The (110) face of tetragonal Pb1 Se2 Sr1 (P4/mmm, #123) (12.3 Å thin film) was studied in vdW-DF3-opt2 (remark: doubtful: it includes the strain energy of another functional's geometry), where its surface formation energy equals 0.3 J m⁻².
The (110) face of tetragonal C1 Si2 (I4$_{1}$/amd, #141) (6.9 Å thin film) was studied in MACE-MPA-0 (machine-learned potential), where its surface formation energy equals 2.0 J m⁻².